When an extra Ca atom in amorphous Zn2SiO4 (charge 0, mean over cells' lowest sites) is calculated with r2SCAN (remark: this method missed its lab check; a learned potential made the glass; charge or spin leaves the guest in some cells), the nearest-neighbour distance from Ca is 2.20 angstrom.